Relaxed structures from a DFT study of these cases:
- atomic B on the Ru(10-11) surface; 1.5 B atoms/nm²
- subsurface interstitial B under the Ru(10-11) surface; 1.5 B atoms/nm²
- inward diffusion of B at the Ru(10-11) surface; 1.5 B atoms/nm²
- outward diffusion of B at the Ru(10-11) surface; 1.5 B atoms/nm²
- the transition state for diffusion of B into the Ru(10-11) surface; 1.5 B atoms/nm²

They can include metastable forms, forms that only their symmetry keeps from distorting, and reference structures, such as a clean host or a free molecule. Many lattices were held, and may come from another functional. Learned potentials proposed many of the starting structures, and made any amorphous part.

A slab (1 B and 60 Ru atoms), relaxed in rev-vdW-DF2 with the first 20 atoms held:
61
Lattice="8.3445 0 0 -2.6488 7.9129 0 0 0 24.1" pbc="T T F"
Ru 7.756 1.501 5.5
Ru 5.557 3.083 5.5
Ru 3.358 4.666 5.5
Ru 1.16 6.248 5.5
Ru -1.039 7.831 5.5
Ru 4.023 0.952 5.843
Ru 1.825 2.535 5.843
Ru -0.374 4.117 5.843
Ru 5.772 5.7 5.843
Ru 3.573 7.283 5.843
Ru 5.997 1.376 7.556
Ru 3.798 2.958 7.556
Ru 1.6 4.541 7.556
Ru -0.599 6.123 7.556
Ru 5.547 7.706 7.556
Ru 2.264 0.827 7.899
Ru 0.066 2.41 7.899
Ru 6.212 3.992 7.899
Ru 4.013 5.575 7.899
Ru 1.814 7.158 7.899
Ru 4.237 1.25 9.615
Ru 2.038 2.833 9.617
Ru -0.16 4.418 9.622
Ru 5.988 5.998 9.622
Ru 3.788 7.58 9.616
Ru 0.506 0.702 9.959
Ru 6.652 2.288 9.961
Ru 4.455 3.87 9.961
Ru 2.254 5.45 9.959
Ru 0.053 7.031 9.959
Ru 2.481 1.122 11.666
Ru 0.279 2.703 11.666
Ru 6.427 4.29 11.669
Ru 4.224 5.872 11.666
Ru 2.025 7.456 11.665
Ru 7.087 0.577 12.008
Ru 4.895 2.163 12.014
Ru 2.695 3.738 12.009
Ru 0.494 5.33 12.023
Ru -1.698 6.908 12.024
Ru 0.708 1.004 13.739
Ru 6.856 2.568 13.747
Ru 4.657 4.15 13.747
Ru 2.476 5.738 13.738
Ru 0.27 7.329 13.769
Ru 5.325 0.433 14.066
Ru 3.118 2.021 14.067
Ru 0.913 3.615 14.078
Ru -1.277 5.179 14.095
Ru 4.888 6.761 14.079
Ru 7.299 0.857 15.736
Ru 5.112 2.463 15.747
Ru 2.894 4.028 15.735
Ru 0.777 5.674 15.797
Ru -1.46 7.285 15.798
Ru 3.596 0.355 16.048
Ru 1.357 1.915 16.035
Ru 3.135 6.642 16.034
Ru -0.795 3.41 16.067
Ru 5.235 5.074 16.066
B -1.128 5.387 16.614

A slab (1 B and 60 Ru atoms), relaxed in rev-vdW-DF2 with the first 20 atoms held:
61
Lattice="8.3445 0 0 -2.6488 7.9129 0 0 0 24.1" pbc="T T F"
Ru 7.756 1.501 5.5
Ru 5.557 3.083 5.5
Ru 3.358 4.666 5.5
Ru 1.16 6.248 5.5
Ru -1.039 7.831 5.5
Ru 4.023 0.952 5.843
Ru 1.825 2.535 5.843
Ru -0.374 4.117 5.843
Ru 5.772 5.7 5.843
Ru 3.573 7.283 5.843
Ru 5.997 1.376 7.556
Ru 3.798 2.958 7.556
Ru 1.6 4.541 7.556
Ru -0.599 6.123 7.556
Ru 5.547 7.706 7.556
Ru 2.264 0.827 7.899
Ru 0.066 2.41 7.899
Ru 6.212 3.992 7.899
Ru 4.013 5.575 7.899
Ru 1.814 7.158 7.899
Ru 4.242 1.249 9.612
Ru 2.038 2.833 9.613
Ru -0.162 4.416 9.623
Ru 5.986 5.994 9.622
Ru 3.786 7.579 9.62
Ru 0.502 0.698 9.959
Ru 6.649 2.288 9.961
Ru 4.46 3.868 9.963
Ru 2.254 5.448 9.962
Ru 0.054 7.028 9.956
Ru 2.481 1.118 11.661
Ru 0.273 2.713 11.656
Ru 6.432 4.293 11.689
Ru 4.226 5.867 11.668
Ru 2.024 7.448 11.67
Ru 7.086 0.58 12.015
Ru 4.902 2.16 12.021
Ru 2.695 3.736 12.012
Ru 0.493 5.318 12.024
Ru -1.707 6.9 12
Ru 0.729 1.011 13.683
Ru 2.48 5.727 13.737
Ru 0.269 7.336 13.713
Ru 6.86 2.577 13.779
Ru 4.655 4.141 13.75
Ru 5.33 0.422 14.088
Ru 3.144 2.025 14.071
Ru 0.928 3.6 14.081
Ru 4.889 6.761 14.086
Ru -1.285 5.225 14.165
B -1.507 7.529 15.211
Ru 7.347 0.892 15.764
Ru 5.125 2.429 15.772
Ru 2.872 4.015 15.763
Ru 0.815 5.597 15.775
Ru 3.457 0.304 16.029
Ru 1.39 1.799 16.039
Ru 3.149 6.629 16.029
Ru -0.826 3.48 16.072
Ru 5.245 5.026 16.053
Ru -1.219 6.42 16.824

A slab (1 B and 60 Ru atoms), relaxed in rev-vdW-DF2 with the first 20 atoms held:
61
Lattice="8.3445 0 0 -2.6488 7.9129 0 0 0 24.1" pbc="T T F"
Ru 7.756 1.501 5.5
Ru 5.557 3.083 5.5
Ru 3.358 4.666 5.5
Ru 1.16 6.248 5.5
Ru -1.039 7.831 5.5
Ru 4.023 0.952 5.843
Ru 1.825 2.535 5.843
Ru -0.374 4.117 5.843
Ru 5.772 5.7 5.843
Ru 3.573 7.283 5.843
Ru 5.997 1.376 7.556
Ru 3.798 2.958 7.556
Ru 1.6 4.541 7.556
Ru -0.599 6.123 7.556
Ru 5.547 7.706 7.556
Ru 2.264 0.827 7.899
Ru 0.066 2.41 7.899
Ru 6.212 3.992 7.899
Ru 4.013 5.575 7.899
Ru 1.814 7.158 7.899
Ru 4.239 1.248 9.617
Ru 2.037 2.833 9.617
Ru -0.158 4.416 9.616
Ru 5.985 5.997 9.62
Ru 3.787 7.583 9.616
Ru 0.507 0.703 9.962
Ru 6.653 2.283 9.957
Ru 4.45 3.864 9.959
Ru 2.252 5.451 9.957
Ru 0.056 7.033 9.962
Ru 2.473 1.116 11.666
Ru 0.277 2.703 11.681
Ru 6.422 4.291 11.661
Ru 4.229 5.869 11.662
Ru 2.024 7.452 11.681
Ru 7.086 0.568 12.011
Ru 4.885 2.158 12.014
Ru 2.695 3.734 12.014
Ru 0.489 5.318 12.012
Ru -1.699 6.913 12.03
Ru 6.862 2.568 13.747
Ru 4.672 4.171 13.733
Ru 2.456 5.74 13.747
Ru 0.675 1.011 13.766
Ru 0.295 7.292 13.769
Ru 3.164 2.076 14.024
Ru 5.341 0.424 14.081
Ru 0.906 3.615 14.081
Ru -1.264 5.183 14.081
Ru 4.867 6.777 14.082
B 2.182 0.723 15.295
Ru 7.276 0.883 15.774
Ru 5.123 2.478 15.756
Ru 2.923 4.063 15.758
Ru 0.725 5.596 15.774
Ru -1.589 7.062 15.864
Ru -0.879 3.494 16.028
Ru 5.279 5.015 16.05
Ru 3.142 6.607 16.028
Ru 3.88 0.342 16.262
Ru 1.291 2.213 16.268

A slab (1 B and 60 Ru atoms), relaxed in rev-vdW-DF2 with the first 20 atoms held:
61
Lattice="8.3445 0 0 -2.6488 7.9129 0 0 0 24.1" pbc="T T F"
Ru 7.756 1.501 5.5
Ru 5.557 3.083 5.5
Ru 3.358 4.666 5.5
Ru 1.16 6.248 5.5
Ru -1.039 7.831 5.5
Ru 4.023 0.952 5.843
Ru 1.825 2.535 5.843
Ru -0.374 4.117 5.843
Ru 5.772 5.7 5.843
Ru 3.573 7.283 5.843
Ru 5.997 1.376 7.556
Ru 3.798 2.958 7.556
Ru 1.6 4.541 7.556
Ru -0.599 6.123 7.556
Ru 5.547 7.706 7.556
Ru 2.264 0.827 7.899
Ru 0.066 2.41 7.899
Ru 6.212 3.992 7.899
Ru 4.013 5.575 7.899
Ru 1.814 7.158 7.899
Ru 4.237 1.249 9.618
Ru 2.039 2.83 9.619
Ru -0.162 4.415 9.619
Ru 5.986 5.997 9.618
Ru 3.784 7.576 9.622
Ru 0.506 0.703 9.958
Ru 6.651 2.285 9.959
Ru 4.453 3.865 9.962
Ru 2.251 5.446 9.963
Ru 0.052 7.032 9.962
Ru 2.481 1.128 11.667
Ru 0.277 2.704 11.67
Ru 6.428 4.294 11.667
Ru 4.224 5.869 11.667
Ru 2.025 7.45 11.667
Ru 7.093 0.581 12.03
Ru 4.891 2.171 12.005
Ru 2.69 3.74 12.022
Ru 0.494 5.322 12.022
Ru -1.692 6.911 12.005
Ru 0.731 0.996 13.773
Ru 6.857 2.593 13.774
Ru 4.639 4.154 13.768
Ru 2.453 5.728 13.757
Ru 0.267 7.301 13.769
Ru 5.301 0.487 14.044
Ru 4.924 6.765 14.043
Ru 3.131 1.995 14.083
Ru 0.93 3.612 14.085
Ru -1.302 5.186 14.084
B 3.373 7.003 15.502
Ru 7.331 0.911 15.756
Ru 5.119 2.491 15.764
Ru 2.881 4.076 15.795
Ru 0.749 5.61 15.794
Ru -1.464 7.229 15.764
Ru 1.417 1.891 16.034
Ru -0.857 3.528 16.034
Ru 3.626 0.277 16.068
Ru 5.257 5.11 16.066
Ru 2.782 6.189 17.138

A slab (1 B and 60 Ru atoms), relaxed in rev-vdW-DF2 with the first 20 atoms held:
61
Lattice="8.3445 0 0 -2.6488 7.9129 0 0 0 24.1" pbc="T T F"
Ru 7.756 1.501 5.5
Ru 5.557 3.083 5.5
Ru 3.358 4.666 5.5
Ru 1.16 6.248 5.5
Ru -1.039 7.831 5.5
Ru 4.023 0.952 5.843
Ru 1.825 2.535 5.843
Ru -0.374 4.117 5.843
Ru 5.772 5.7 5.843
Ru 3.573 7.283 5.843
Ru 5.997 1.376 7.556
Ru 3.798 2.958 7.556
Ru 1.6 4.541 7.556
Ru -0.599 6.123 7.556
Ru 5.547 7.706 7.556
Ru 2.264 0.827 7.899
Ru 0.066 2.41 7.899
Ru 6.212 3.992 7.899
Ru 4.013 5.575 7.899
Ru 1.814 7.158 7.899
Ru 4.239 1.244 9.628
Ru 2.032 2.831 9.629
Ru -0.159 4.413 9.627
Ru 6 6.017 9.619
Ru 3.784 7.58 9.626
Ru 4.455 3.872 9.874
Ru 0.509 0.708 9.976
Ru 6.666 2.272 9.958
Ru 2.237 5.46 9.958
Ru 0.06 7.038 9.976
Ru 2.466 1.107 11.702
Ru 0.253 2.696 11.685
Ru 6.553 4.303 11.671
Ru 4.197 5.998 11.671
Ru 2.025 7.427 11.684
B 4.573 4.036 11.916
Ru -1.697 6.918 12.045
Ru 7.098 0.611 12.059
Ru 4.919 2.055 12.074
Ru 2.585 3.734 12.074
Ru 0.525 5.343 12.059
Ru 0.709 0.995 13.806
Ru 6.867 2.564 13.837
Ru 2.45 5.744 13.837
Ru 0.266 7.32 13.804
Ru 4.644 4.135 13.965
Ru 5.322 0.439 14.135
Ru 0.925 3.605 14.135
Ru -1.27 5.187 14.14
Ru 4.871 6.773 14.14
Ru 3.107 1.999 14.155
Ru 7.319 0.882 15.807
Ru 5.124 2.46 15.832
Ru 2.904 4.058 15.832
Ru 0.71 5.638 15.806
Ru -1.472 7.23 15.793
Ru 3.564 0.306 16.089
Ru 1.357 1.896 16.09
Ru -0.831 3.483 16.107
Ru 5.341 5.104 16.138
Ru 3.115 6.649 16.107

A slab (1 B and 60 Ru atoms), relaxed in rev-vdW-DF2 with the first 20 atoms held:
61
Lattice="8.3445 0 0 -2.6488 7.9129 0 0 0 24.1" pbc="T T F"
Ru 7.756 1.501 5.5
Ru 5.557 3.083 5.5
Ru 3.358 4.666 5.5
Ru 1.16 6.248 5.5
Ru -1.039 7.831 5.5
Ru 4.023 0.952 5.843
Ru 1.825 2.535 5.843
Ru -0.374 4.117 5.843
Ru 5.772 5.7 5.843
Ru 3.573 7.283 5.843
Ru 5.997 1.376 7.556
Ru 3.798 2.958 7.556
Ru 1.6 4.541 7.556
Ru -0.599 6.123 7.556
Ru 5.547 7.706 7.556
Ru 2.264 0.827 7.899
Ru 0.066 2.41 7.899
Ru 6.212 3.992 7.899
Ru 4.013 5.575 7.899
Ru 1.814 7.158 7.899
Ru 4.24 1.253 9.623
Ru 2.042 2.831 9.622
Ru -0.159 4.418 9.615
Ru 5.988 5.996 9.609
Ru 3.785 7.582 9.611
Ru 0.508 0.702 9.963
Ru 6.653 2.288 9.96
Ru 4.452 3.868 9.96
Ru 2.254 5.446 9.96
Ru 0.054 7.033 9.962
Ru 2.478 1.122 11.68
Ru 0.278 2.712 11.664
Ru 6.429 4.292 11.674
Ru 4.227 5.872 11.67
Ru 2.028 7.456 11.659
Ru 7.079 0.58 11.998
Ru 4.878 2.17 12.045
Ru 2.702 3.742 12.036
Ru 0.499 5.323 12.016
Ru -1.706 6.886 11.997
Ru 0.701 0.987 13.688
Ru 6.862 2.589 13.743
Ru 2.476 5.762 13.745
Ru 4.682 4.182 13.762
Ru 0.268 7.324 13.756
Ru 5.342 0.45 14.058
Ru 3.124 2.024 14.119
Ru 0.932 3.624 14.069
Ru -1.26 5.208 14.103
Ru 4.898 6.784 14.081
B 0.788 1.937 15.609
Ru 7.267 0.886 15.731
Ru 5.116 2.484 15.784
Ru 2.981 4.132 15.786
Ru 0.739 5.619 15.75
Ru -1.443 7.345 15.763
Ru 3.688 0.231 16.044
Ru 5.364 5.101 16.03
Ru -0.812 3.482 16.052
Ru 3.136 6.654 16.05
Ru 2.321 2.066 16.85

A slab (1 B and 60 Ru atoms), relaxed in rev-vdW-DF2 with the first 20 atoms held:
61
Lattice="8.3445 0 0 -2.6488 7.9129 0 0 0 24.1" pbc="T T F"
Ru 7.756 1.501 5.5
Ru 5.557 3.083 5.5
Ru 3.358 4.666 5.5
Ru 1.16 6.248 5.5
Ru -1.039 7.831 5.5
Ru 4.023 0.952 5.843
Ru 1.825 2.535 5.843
Ru -0.374 4.117 5.843
Ru 5.772 5.7 5.843
Ru 3.573 7.283 5.843
Ru 5.997 1.376 7.556
Ru 3.798 2.958 7.556
Ru 1.6 4.541 7.556
Ru -0.599 6.123 7.556
Ru 5.547 7.706 7.556
Ru 2.264 0.827 7.899
Ru 0.066 2.41 7.899
Ru 6.212 3.992 7.899
Ru 4.013 5.575 7.899
Ru 1.814 7.158 7.899
Ru 4.238 1.25 9.619
Ru 2.038 2.833 9.62
Ru -0.16 4.415 9.62
Ru 5.986 5.998 9.619
Ru 3.788 7.58 9.622
Ru 0.503 0.705 9.965
Ru 6.654 2.282 9.965
Ru 4.453 3.868 9.959
Ru 2.253 5.449 9.956
Ru 0.055 7.033 9.96
Ru 2.475 1.126 11.66
Ru 0.28 2.709 11.683
Ru 6.427 4.287 11.661
Ru 4.225 5.872 11.66
Ru 2.028 7.453 11.659
Ru 7.098 0.587 12.022
Ru 4.896 2.162 12.016
Ru 2.694 3.743 12.019
Ru 0.495 5.325 12.018
Ru -1.703 6.912 12.016
Ru 0.722 0.993 13.788
Ru 6.857 2.583 13.788
Ru 4.662 4.159 13.759
Ru 2.464 5.744 13.753
Ru 0.265 7.323 13.759
Ru 3.146 2.025 14.042
Ru -1.277 5.21 14.043
Ru 5.311 0.44 14.067
Ru 0.923 3.601 14.094
Ru 4.878 6.759 14.068
Ru 5.078 2.482 15.75
Ru 2.919 4.05 15.734
Ru 0.715 5.637 15.734
Ru 7.284 0.846 15.765
Ru -1.457 7.187 15.75
Ru 3.584 0.311 16.03
Ru 5.301 5.08 16.031
Ru 3.111 6.643 16.023
Ru 1.461 1.878 16.121
Ru -0.882 3.568 16.123
B -0.234 2 17.205

A slab (1 B and 60 Ru atoms), relaxed in rev-vdW-DF2 with the first 20 atoms held:
61
Lattice="8.3445 0 0 -2.6488 7.9129 0 0 0 24.1" pbc="T T F"
Ru 7.756 1.501 5.5
Ru 5.557 3.083 5.5
Ru 3.358 4.666 5.5
Ru 1.16 6.248 5.5
Ru -1.039 7.831 5.5
Ru 4.023 0.952 5.843
Ru 1.825 2.535 5.843
Ru -0.374 4.117 5.843
Ru 5.772 5.7 5.843
Ru 3.573 7.283 5.843
Ru 5.997 1.376 7.556
Ru 3.798 2.958 7.556
Ru 1.6 4.541 7.556
Ru -0.599 6.123 7.556
Ru 5.547 7.706 7.556
Ru 2.264 0.827 7.899
Ru 0.066 2.41 7.899
Ru 6.212 3.992 7.899
Ru 4.013 5.575 7.899
Ru 1.814 7.158 7.899
Ru 4.233 1.246 9.632
Ru 2.042 2.835 9.63
Ru -0.158 4.418 9.63
Ru 5.983 5.991 9.632
Ru 3.787 7.579 9.603
Ru 4.457 3.834 9.948
Ru 0.022 7.026 9.948
Ru 0.505 0.706 9.971
Ru 6.654 2.285 9.97
Ru 2.25 5.443 9.959
Ru 4.283 5.792 11.62
Ru 1.936 7.483 11.619
Ru 2.483 1.126 11.692
Ru 0.302 2.739 11.691
Ru 6.427 4.293 11.692
Ru 7.15 0.659 11.973
Ru 4.885 2.18 12.038
Ru 2.696 3.731 12.043
Ru 0.484 5.324 12.043
Ru -1.682 6.907 12.038
B 3.456 7.119 12.921
Ru 0.732 0.997 13.806
Ru 6.861 2.591 13.806
Ru 4.667 4.139 13.817
Ru 0.247 7.321 13.816
Ru 2.404 5.656 13.882
Ru 3.126 2.012 14.127
Ru 0.907 3.578 14.11
Ru -1.28 5.185 14.127
Ru 5.268 0.521 14.23
Ru 4.97 6.743 14.229
Ru 7.328 0.905 15.828
Ru 5.128 2.509 15.842
Ru 2.919 4.053 15.806
Ru 0.719 5.636 15.807
Ru -1.446 7.24 15.841
Ru 3.568 0.327 16.107
Ru 1.37 1.903 16.086
Ru -0.828 3.485 16.086
Ru 5.325 5.068 16.106
Ru 3.122 6.654 16.133

A slab (1 B and 60 Ru atoms), relaxed in rev-vdW-DF2 with the first 20 atoms held:
61
Lattice="8.3445 0 0 -2.6488 7.9129 0 0 0 24.1" pbc="T T F"
Ru 7.756 1.501 5.5
Ru 5.557 3.083 5.5
Ru 3.358 4.666 5.5
Ru 1.16 6.248 5.5
Ru -1.039 7.831 5.5
Ru 4.023 0.952 5.843
Ru 1.825 2.535 5.843
Ru -0.374 4.117 5.843
Ru 5.772 5.7 5.843
Ru 3.573 7.283 5.843
Ru 5.997 1.376 7.556
Ru 3.798 2.958 7.556
Ru 1.6 4.541 7.556
Ru -0.599 6.123 7.556
Ru 5.547 7.706 7.556
Ru 2.264 0.827 7.899
Ru 0.066 2.41 7.899
Ru 6.212 3.992 7.899
Ru 4.013 5.575 7.899
Ru 1.814 7.158 7.899
Ru 4.235 1.249 9.619
Ru 2.042 2.835 9.618
Ru -0.16 4.419 9.618
Ru 5.986 5.995 9.619
Ru 3.786 7.579 9.621
Ru 0.505 0.702 9.959
Ru 6.651 2.283 9.96
Ru 4.454 3.869 9.959
Ru 2.257 5.454 9.963
Ru 0.056 7.034 9.96
Ru 2.479 1.123 11.667
Ru 0.284 2.712 11.67
Ru 6.424 4.289 11.666
Ru 4.227 5.868 11.666
Ru 2.023 7.454 11.666
Ru 7.089 0.574 12
Ru 4.887 2.16 12.011
Ru 2.699 3.75 12.026
Ru 0.5 5.332 12.027
Ru -1.701 6.903 12.011
Ru 0.735 1.01 13.72
Ru 6.871 2.6 13.72
Ru 4.66 4.131 13.768
Ru 2.464 5.741 13.785
Ru 0.239 7.313 13.769
Ru 5.306 0.441 14.065
Ru 3.141 2.029 14.094
Ru 0.937 3.62 14.089
Ru -1.27 5.205 14.093
Ru 4.881 6.754 14.066
B 7.271 0.827 14.942
Ru 5.142 2.449 15.803
Ru 2.938 4.049 15.77
Ru 0.709 5.653 15.77
Ru -1.508 7.236 15.804
Ru 3.558 0.323 16.04
Ru 5.324 5.058 16.04
Ru 1.302 1.901 16.051
Ru -0.808 3.418 16.051
Ru 3.166 6.716 16.058
Ru 7.359 0.944 16.877
